Computed values

According to r2SCAN with HSE06 band edges, interstitial Pt in B-Nb2O5 (C2/c) (remark: a lower state may be missing; spin-orbit coupling matters here, and is left out; less sure for a partly filled d or f shell; an unsure finite-size correction; a charge may not be stable; the host's gap is unsure) has a charge-state transition level (+5/+4) referenced to the VBM of 0.68 eV and a charge-state transition level (+5/+4) under the CBM of 3.38 eV.